First-principles data

At the r2SCAN molecular dynamics level, one impact of a neutral 25 eV Ar atom on HCl-dosed α-quartz SiO₂(0001) (9.7 geminal silanols nm⁻², 2.8 HCl nm⁻²) (θi = 0°, aimed at a spot 0.1 Å from the highest-lying Si atom, trajectory line 1.83 Å from H lying 1.2 Å above the top and 1.46 Å from H lying 0.7 Å above the top, T = 0 K, depth counted down from the host's highest atom, negative above it) (remark: the total energy wasn't well conserved; one trajectory, not a mean) shows a gain in potential energy (at 291.1 fs) of 10.95 eV and a gain in potential energy (at 413.3 fs) of 9.54 eV.
At the PBEsol ΔSCF on r2SCAN geometries level, Al on Hf's site next to Lu on Hf's site in monoclinic HfO2 (P21/c) (charge -2, atom: O with 1 Al at 1.86 Å, 1 Hf at 2.07 Å and 1 Lu at 2.21 Å, 1.9 Å from the defect) (remark: such values missed their lab check) shows a core-level O 1s binding-energy shift (relative to the same site in the perfect crystal) of -0.91 eV and a core-level O 1s binding-energy shift (relative to the mean over O's sites in the perfect crystal) of -1.14 eV.
According to HSE06 on r2SCAN geometries, a Ga atom (bonded to 4 O; 3.86 Å from the defect) at interstitial H (charge -1; as a hydroxyl; nearest metals Zn at 2.3 Å, Ga at 2.4 Å, Zn at 2.9 Å, Ga at 2.9 Å and Ga at 3.1 Å) in amorphous gallium-zinc oxide (2:1 Ga:Zn) (remark: such values missed their lab check; a learned potential made the glass; metals trap two of the electrons; includes a lasting rearrangement of the glass; the sign means little, as η is near 1) has a quadrupole coupling C_Q of ⁷¹Ga of 15.6 MHz.
At the transition-state theory on HSE06-D3(BJ)//r2SCAN+rVV10 with a ωB97M-V cluster correction level, the reaction N-SiHCl2* + NH2 → N-SiCl2* + NH3 (hydrogen abstraction by a radical; following N-H* + SiHCl3 → N-SiHCl2* + HCl; the grafted Si is bonded to one NH of the surface) on (0001) surface of β-Si₃N₄ covered with NH₂ (6.0 nm⁻²) and NH (6.0 nm⁻²) (cell area 1.50 nm²) (remark: not checked against measurements) shows a log10 of the rate of crossing the barrier in s⁻¹ (from the gas at 1 Torr, per free site, 100 °C) of 2.6, a log10 of the rate of crossing the barrier in s⁻¹ (from the gas at 1 Torr, per free site, 200 °C) of 2.7, a log10 of the rate of crossing the barrier in s⁻¹ (from the gas at 1 Torr, per free site, 300 °C) of 2.9, a log10 of the rate of crossing the barrier in s⁻¹ (from the gas at 1 Torr, per free site, 400 °C) of 3.0, a log10 of the rate constant of crossing the barrier in s⁻¹ (from the adsorbed state, 100 °C) of 8.8 and a log10 of the rate constant of crossing the barrier in s⁻¹ (from the adsorbed state, 200 °C) of 9.3.
At the r2SCAN+rVV10 level, the reaction NH3(g) → NH2* + H* (dissociative adsorption) at neighbouring atoms of two dimers in one row (bare Si and bare Si) on clean silicon (001) surface with a 2×1 reconstruction (2.36 nm² supercell) (remark: this method missed its lab check on barriers; a state with two lone dangling bonds may have a lower, spin-polarized form) shows an activation barrier (from the adsorbed state) of 0.88 eV, a transition-state energy (relative to the separated reactants) of -0.77 eV and a reverse barrier of 1.43 eV.
At the RPBE//rev-vdW-DF2 level, the reaction AlI3* → AlI2* + I* on Al-terminated θ-CuAl2(001) precovered with 2.2 acac per nm² (1.83 nm² cell, acac: acetylacetonate) (remark: the layer rearranges into a higher form than its reference, and a lower one may exist; the layer has a lower arrangement that the search missed; the surface itself rearranges; the reactant is unbound in this method, so this means little; the top lies below the separated reactants or products) shows an activation barrier from the adsorbed reactant of -0.24 eV.
According to DD-PBE0 on HSE06 geometries, a calcium dopant on an aluminum site neighboring an yttrium dopant on an aluminum site in alpha-Al₂O₃ (R-3c) (charge 0, spin 1/2, about C1 symmetry, nucleus: Al with 6 O at 1.84 to 1.98 Å, 1.98 Å from the atom with the most spin) has a quadrupole coupling eQVzz/h of ²⁷Al of 6.72 MHz and a net spin on the atom (in its Voronoi cell) of 0.000 electrons.
According to transition-state theory on ωB97M-V//r2SCAN+rVV10 with a CCSD(T) cluster correction, the reaction GaCl3(g) + H* → GaCl2* + HCl(g) (exchange with a surface group; the two bonds swap partners) at a surface Ge atom on H-covered Ge(111) (1.25 nm² cell) (remark: not checked against measurements) has a log10 of the rate of crossing the barrier in s⁻¹ (from the gas at 1 Torr, per free site, 300 °C) of -4.6, a log10 of the rate of crossing the barrier in s⁻¹ (from the gas at 1 Torr, per free site, 400 °C) of -3.6, a log10 of the rate of crossing the barrier in s⁻¹ (from the gas at 1 Torr, per free site, 500 °C) of -2.8, a log10 of the rate constant of crossing the barrier in s⁻¹ (from the adsorbed state, 300 °C) of 1.3, a log10 of the rate constant of crossing the barrier in s⁻¹ (from the adsorbed state, 400 °C) of 3.0 and a log10 of the rate constant of crossing the barrier in s⁻¹ (from the adsorbed state, 500 °C) of 4.3.
At the PBEsol ΔSCF on r2SCAN geometries level, Ti on Zn's site in zinc-blende ZnSe (F-43m) (charge +2, atom: Zn with 4 Se at 2.42 to 2.58 Å, 4.1 Å from the defect) (remark: such values missed their lab check, which had only other elements) shows a core-level Zn 2p binding-energy shift (relative to the perfect crystal) of 0.68 eV.
According to r2SCAN, C on N's site next to N on O's site in Si2N2O (Cmc21) (in its lowest form at each charge) (remark: not checked against measurements) has a lowest principal value of the elastic dipole (positive if it expands the crystal) (charge 0) of -14.6 eV, a middle principal value of the elastic dipole (positive if it expands the crystal) (charge 0) of 2.4 eV and a highest principal value of the elastic dipole (positive if it expands the crystal) (charge 0) of 11.2 eV.
At the rev-vdW-DF2 level, NO* on p-cymene-precovered Ru(0001) (0.6 cymene/nm²) (1.59 nm² cell, cymene: p-cymene) shows a net Bader charge on the adsorbate of -0.73 e, a work function change on adsorption of 0.19 eV and a highest harmonic wavenumber of the adsorbate of 1354 cm-1.
According to HSE06, a carbon dopant on an oxygen site neighboring a calcium dopant on a gallium site in monoclinic Ga₂O₃ (charge 0, spin 1/2, on the O site with 3 Ga at a mean 1.91 Å and the Ga site with 6 O at a mean 2.00 Å, about C1 symmetry, nucleus: Ga with 3 O at 1.84 to 1.87 Å and 1 C at 1.95 Å, 1.95 Å from the atom with the most spin) (remark: the isotropic part lacks core polarization) has an isotropic ⁶⁹Ga hyperfine coupling a of -106 MHz and an axial ⁶⁹Ga hyperfine coupling b (A∥ = a + 2b) of 8.94 MHz.